DFT results

With r²SCAN, we obtain for double perovskite Ba2YSbO6 a net magnetization of 0.00 μ_B/atom. Calculations on orthorhombic SmVSb3 (Pbcm, no. 57) with PBEsol (remark: 4f moments left out) yield a net magnetization of 0.00 μ_B/atom. Calculations on tetragonal Fe3Ni2 (P4/mmm, no. 123) with r²SCAN yield a net magnetization of 1.95 μ_B/atom. Experiment gives Fe0.6Ni0.4 (alloy, Fm-3m) a saturation moment per atom of 1.82 μB. With r²SCAN+rVV10, we obtain for cubic CaIn2O4 (Fd-3m, no. 227) a net magnetization of 0.00 μ_B/atom. Calculations on tetragonal ordered Hg0.75Zn0.25Te (I-42m, no. 121) with r²SCAN+rVV10 yield a net magnetization of 0.00 μ_B/atom. Calculations on tetragonal ordered Hg0.4Cd0.4Zn0.2Se (I-4m2, no. 119) with r²SCAN+rVV10 yield a net magnetization of 0.00 μ_B/atom. With HSE06, we obtain for tetragonal ordered Mg0.5Zn0.5SiP2 (I-4, no. 82) a net magnetization of 0.00 μ_B/atom. With r²SCAN, we obtain for orthorhombic Zr3AlO (Cmcm, no. 63) a net magnetization of 0.00 μ_B/atom. With revTPSS, we obtain for rhombohedral Ti2NbMo2 (R-3m, no. 166) a net magnetization of 0.00 μ_B/atom. Calculations on hexagonal La5Si3 (P63/mcm, no. 193) with r²SCAN yield a net magnetization of 0.31 μ_B/atom. Calculations on tetragonal ordered In0.5Al0.5Bi (I-42d, no. 122) with r²SCAN yield a net magnetization of 0.00 μ_B/atom. Calculations on rocksalt MgSe with r²SCAN+rVV10 yield a net magnetization of 0.00 μ_B/atom.